Simulation summary

| compound | case | theory | remark | E_ads of the molecule (negative = bound) [eV] |
|---|---|---|---|---|
| amorphous HfO2 surface with an OH density of 6.7 nm⁻² | SiH4 adsorbed, slab cell with a surface area of 1.19 nm² | ωB97M-V//r2SCAN+rVV10 | not checked against measurements; one patch of a glass that a learned potential made | -0.45 |
| amorphous SiO2 surface with an OH density of 4.1 nm⁻² | methoxo(methyl)bis(methylcyclopentadienyl)hafnium adsorbed on a full inhibitor layer of (dimethylamino)trimethylsilane (bound by SiMe3(NMe2) + H* → SiC3H9* + C2H7N; 2.8 per nm²), slab cell with a surface area of 1.45 nm² | optB88-vdW//r2SCAN+rVV10 | not checked against measurements; one patch of a glass that a learned potential made; the slab has a lower form | -0.97 |
| amorphous Al2O3 surface with an OH density of 7.2 nm⁻² | W(CO)6 adsorbed on a full inhibitor layer of aniline (bound by aniline + OH* → C6H6N* + H2O; 4.5 per nm²), slab cell with a surface area of 1.11 nm² | ωB97M-V//r2SCAN+rVV10 | not checked against measurements; one patch of a glass that a learned potential made; the slab has a lower form | -0.40 |
| clean TiN(100) | bis(cyclopentadienyl)dimethylhafnium adsorbed, slab cell with a surface area of 1.16 nm² | r2SCAN+rVV10 | not checked against measurements | -1.00 |
| a-Si3N4 with 4.3 NH2/nm² and 4.3 NH/nm² | MoO2Cl2 adsorbed on a full inhibitor layer of benzenethiol (bound by PhSH + NH2* → C6H5S* + NH3; 3.4 per nm²), less one molecule per cell,, slab cell with a surface area of 1.16 nm² | rev-vdW-DF2//r2SCAN+rVV10 | not checked against measurements; one patch of a glass that a learned potential made; the slab has a lower form | -0.86 |
| bare Ru(0001) | RuO4 adsorbed on a full inhibitor layer of methanesulfonic acid (bound by MeSO3H → CH3SO3* + ½ H2; 5.7 per nm²), 1.57 nm² cell | rev-vdW-DF2//r2SCAN+rVV10 | not checked against measurements; the adsorbed precursor is ionized, so this holds only at about one per cell | -1.52 |
| bare Mo(110) slab | MoO2Cl2 adsorbed on a full inhibitor layer of hexafluoroacetylacetone (enol) (bound by Hhfac → C5HO2F6* + ½ H2; 2.6 per nm²), less one molecule per cell,, slab cell with a surface area of 1.54 nm² | r2SCAN+rVV10 | not checked against measurements | -3.99 |
| bare W(110) slab | MoOF4 adsorbed on a full inhibitor layer of acetic acid (bound by AcOH → C2H3O2* + ½ H2; 7.4 per nm²), less one molecule per cell,, slab cell with a surface area of 1.48 nm² | optB88-vdW//r2SCAN+rVV10 | not checked against measurements; the inhibitors move aside, over an unknown barrier | -1.24 |
| bare Cu(111) | 1-hexene adsorbed, 0.88 nm² cell | rev-vdW-DF2//r2SCAN+rVV10 | this method missed its lab check on desorption | -0.65 |
| Cu native-oxide surrogate, Cu2O(100) with 5.6 bridging OH per square nanometer | HfCl4 adsorbed on a full inhibitor layer of ethanol (bound by EtOH + OH* → C2H5O* + H2O; 5.6 per nm²), less one molecule per cell,, slab cell with a surface area of 1.43 nm² | HSE06-D3(BJ)//r2SCAN+rVV10 | not checked against measurements | -1.10 |
| amorphous TiO2 surface with an OH density of 4.1 nm⁻² | tricarbonyl(trimethylenemethane)ruthenium adsorbed on a full inhibitor layer of butylphosphonic acid (bound by BuPO3H2 + OH* → PC4H10O3* + H2O; 3.4 per nm²), slab cell with a surface area of 1.46 nm² | rev-vdW-DF2//r2SCAN+rVV10 | not checked against measurements; one patch of a glass that a learned potential made | -0.65 |
| amorphous MoO3 with 4.1 OH per nm² (a model of molybdenum's native oxide) | MoO2Cl2 adsorbed on a full inhibitor layer of acetylacetone (enol) (bound by Hacac + OH* → C5H7O2* + H2O; 4.1 per nm²), less one molecule per cell,, 1.46 nm² cell | rev-vdW-DF2//r2SCAN+rVV10 | not checked against measurements; it binds more strongly between the inhibitors; one patch of a glass that a learned potential made; the inhibitor has turned some surface atoms into loose molecules, and may etch | -0.50 |
| amorphous Ta2O5 surface with an OH density of 4.7 nm⁻² | HfCl4 adsorbed on a full inhibitor layer of butylphosphonic acid (bound by BuPO3H2 + OH* → PC4H10O3* + H2O; 4.7 per nm²), slab cell with a surface area of 1.27 nm² | r2SCAN+rVV10 | not checked against measurements; one patch of a glass that a learned potential made; the slab has a lower form | -0.50 |
| clean NiAl(110) | Mo(CO)6 adsorbed, slab cell with a surface area of 0.92 nm² | optB88-vdW//r2SCAN+rVV10 | not checked against measurements | -0.39 |
| bare WC(0001), ending in W | aniline adsorbed, slab cell with a surface area of 0.88 nm² | rev-vdW-DF2//r2SCAN+rVV10 | not checked against measurements | -3.13 |
| bare Co(0001) slab | bis(cyclopentadienyl)dihydridomolybdenum adsorbed, slab cell with a surface area of 0.84 nm² | r2SCAN+rVV10 | crowded by its periodic images; the adsorbed molecule has a nearly broken bond | -2.04 |